crystal  case  theory  remark  result
SiMe3(NEt2) adsorbed on bare Cu(111)  1.14 intact molecules per nm²  r2SCAN+rVV10  -  deformation energy of the surface 0.01 eV; E(adsorbate in adsorbed geometry) − E(relaxed free adsorbate) 0.07 eV; interaction energy between the deformed adsorbate and the deformed surface -0.95 eV; dispersion component of the adsorption energy from the nonlocal correlation functional -0.63 eV
adsorbed MoOI on Mo(111)  -  rev-vdW-DF2  this method missed its lab check on binding energies  free energy of adsorption with harmonic vibrational contributions at 200 °C and 10 Pa -5.88 eV; free energy of adsorption with harmonic vibrational contributions at 300 °C and 10 Pa -5.58 eV; free energy of adsorption with harmonic vibrational contributions at 400 °C and 10 Pa -5.29 eV
decomposition of surface-bound CFC(O)O to surface-bound CC(O)O and fluorine adatom on Ir(111)  -  rev-vdW-DF2  not checked against measurements  reaction energy relative to isolated adsorbed species, without coadsorbate interactions -0.03 eV
transition state of the gas-phase reaction MoOCl4 + Si(OOH)(OSiH3)3 → MoO(OOSi(OSiH3)3)Cl3 + HCl  singlet path; second reactant: a molecular model of a hydroperoxide; surface modeled: silica  ωB97X-D3(BJ)  -  length of the developing hydrogen–chlorine bond 1.52 Å; Mayer bond order (MBO) of the H–Cl bond being formed 0.56